Ag2AsSe3 [Imm2], (010) face, d_slab = 12.0 Å; BLYP (remark: doubtful: it includes the strain energy of another functional's geometry); E_surf 0.17 J/m^2
GaSb [Cmc21]; r2SCAN+D4; volume 28.4 Å3/atom